Calculated properties

Formula	Space group	System	Method	Remark	Result
Al4PAs2Sb	Pmm2	-	MACE-MPA-0 (machine-learned potential)	-	bulk modulus 76 GPa
AlAgCoIr	F-43m	fixed IrCoNiAl cell	WC	-	calculated band gap 0.00 eV
SnCdO2	P4mm	external pressure of 3 GPa	r²SCAN+rVV10	-	hole mass (harmonic mean over directions) 0.640 m_e
SnZrPb2O6	P4/mmm	-	DFT (PBEsol)	-	density 8.672 g/cm³; mean distance to the nearest neighbour 2.207 Å; lattice constant a 4.115 Å; lattice constant c 8.145 Å; mean distance from the Zr site to its 6 nearest neighbours 2.059 Å
YIn4N5	I4/m	-	DFT (PBEsol)	doubtful: it includes the strain energy of another functional's geometry	formation energy -0.24 eV per atom
Cd2HgZnS4	P3m1	-	Stillinger-Weber (force field)	-	volume 23.5 Å³ per atom
Li6O2ClBr	P4/mmm	-2% biaxial strain in the (001) plane	DFT (PBEsol)	-	electron effective mass 0.42 electron masses
BaPb2As2O8	P1	-	GLLB-SC	-	hole mass (harmonic mean over directions) 1.839 m_e